First-principles data

crystal & case & functional & remark & result \\
\hline
non-crystalline In-Ga oxide of metal composition In:Ga = 1:2 & O atom (bonded to 4 Ga; 3.88 Å from the defect) at interstitial H (charge -1; as H on metal; nearest metals Ga at 1.7 Å, Ga at 1.9 Å, In at 3.3 Å, Ga at 3.4 Å and Ga at 3.4 Å) & LAK on r2SCAN geometries & such values missed their lab check; a learned potential made the glass; usually not the lowest form at this charge & ¹⁷O QCC (C_Q) 2.77 MHz \\
amorphous In-Ga oxide (In:Ga = 2:1) & O atom (bonded to 2 In and 2 Ga at 1.88 to 2.45 Å), defect-free, quenched sample 7 & r2SCAN & such values missed their lab check; a learned potential made the glass & ¹⁷O QCC (C_Q) -2.09 MHz; electric field gradient asymmetry parameter 0.42 \\
In-Ga-Zn oxide (amorphous, 1:3:2 metal atomic ratio) & O atom (bonded to 1 In, 2 Ga and 1 Zn; 3.80 Å from the defect) at interstitial H (charge +1; as a hydroxyl; nearest metals Ga at 2.4 Å, Ga at 2.5 Å, Ga at 2.5 Å, Zn at 2.6 Å and In at 3.1 Å) & r2SCAN & such values missed their lab check; a learned potential made the glass & ¹⁷O QCC (C_Q) -2.47 MHz; electric field gradient asymmetry parameter 0.60 \\
In-Ga-Zn oxide (amorphous, 3:1:1 metal atomic ratio) & O atom (bonded to 1 In, 1 Ga and 2 Zn at 1.97 to 2.14 Å), non-defective cell, melt-quench realization 7 & HSE06 on r2SCAN geometries & such values missed their lab check; a learned potential made the glass & ¹⁷O QCC (C_Q) -1.82 MHz \\